{"formula": "Ra5Ni5F29", "sg": "P1", "xc": "r2SCAN+U", "ΔHf [eV per atom]": -2.69}
{"formula": "Li5ON", "sg": "P3m1", "xc": "DFT (r2SCAN)", "atomic volume [Å^3/atom]": 8.6}